CoSb2Se4 (space group C2/m) | hybrid DFT (HSE06) | calculated band-gap energy 1.27 eV
Nb-W-Cr compound NbW2Cr (space group F-43m) | DFT (r2SCAN) | average Bader volume of Nb 13.8 Å^3 | average Bader volume of W 17.8 Å^3 | average Bader volume of Cr 11.9 Å^3